Computed values

Q: What does DFT-r2SCAN give for KY2CuO4 (P-3m1)?
A: The shear elastic modulus is 42 GPa and the Young's modulus of elasticity is 111 GPa.

Q: What does r2SCANh give for Ag2MgS4Si (I-4, no. 82)?
A: The volume is 21.6 Å³/atom.

Task: estimate the r2SCAN+rVV10 result for Mg2Zn3O8H8Br6 (P-1).
Answer: computed band gap E_g 1.60 eV

Task: estimate the DFT-HSE06 result for LaYAl2O6 (Pmn21).
Answer: computed smallest valence-to-conduction band separation at the same k-point 6.37 eV, density 5.95 g/cm³ and formation energy ΔE_cp relative to the most competing phases 28 meV atom⁻¹

Task: estimate the r2SCAN+U result for Ag2GeNiO4 (P2/m, no. 10).
Answer: bulk modulus 155 GPa

Q: What does r2SCAN+rVV10 give for Ga3InLi4Te8 (P-4, no. 81)?
A: The density is 4.70 g/cm³, the formation energy ΔE_cp relative to the most competing phases is 2 meV atom⁻¹ and the E_coh per atom is 3.11 eV/atom.

Task: estimate the DFT-r2SCAN result for Al3GaZn4 (R-3m, no. 166).
Answer: net magnetic moment μ 0.00 μB/atom

Q: What does Boltzmann equation in PET-MAD, on a structure that the potential relaxed and DFT didn't give for BaLaAlO4 (P212121) (temperature: 600)?
A: The mean LTC at 600 K (phonon Boltzmann equation, machine-learned force field) is 1.27 W/m·K, the lattice thermal conductivity along the most conductive direction at 600 K from the Boltzmann transport equation with a machine-learned potential is 1.34 W/m·K, the lowest directional lattice thermal conductivity at 600 K from the Boltzmann transport equation with a machine-learning interatomic potential is 1.18 W/m·K, the κ_L,max/κ_L,min at 600 K (MLIP, BTE) is 1.14, the isotopically pure mean κ_L at 600 K (MLIP, BTE) is 1.27 W/m·K and the mean relative phonon linewidth at 600 K (BTE, machine-learning potential) is 5.57 %.

Task: estimate the DD-r2SCANH with spin-orbit coupling result for BiNbO4 (bismuth niobate) (C2/c, no. 15).
Answer: computed band gap E_g 3.73 eV
As measured, BiNbO4 (phase not stated) has a band gap of 2.6 eV.

Task: estimate the r2SCAN+rVV10 result for GeHgTe4Zn (I-4, no. 82).
Answer: shear elastic modulus 17 GPa and Young's modulus of elasticity 44 GPa

Task: estimate the r2SCAN+U result for β-Cu2V2O7 (C2/c).
Answer: net magnetic moment μ 0.00 μB/atom

Q: What does DFT-r2SCAN give for Ta3C2 (P-3m1)?
A: The volume is 12.8 Å³/atom.

Task: estimate the DFT-r2SCAN result for Br4Ca5Sn (I4/m, no. 87).
Answer: shear elastic modulus 11 GPa and Young's modulus of elasticity 29 GPa

Task: estimate the r2SCAN+rVV10 result for F4K2O2Os (I4/mmm, no. 139) (remark: with a line 89% as strong at 539 cm⁻¹).
Answer: position of the strongest IR band 888 cm^-1

Task: estimate the r2SCAN+U result for CuO (cupric oxide) (P4/mbm, no. 127) (temperature: 300).
Answer: four-phonon contribution to the total scattering rate of heat-carrying phonons at 300 K (BTE, r2SCAN+U) 5.9 % and thermal-conductivity-weighted median phonon mean free path Λ_50 at 300 K (Boltzmann transport, r2SCAN with Hubbard U) 60.6 nm

Task: estimate the r2SCAN+D4 result for O4SeTe (P4_2/m, no. 84).
Answer: heat of formation -0.93 eV/atom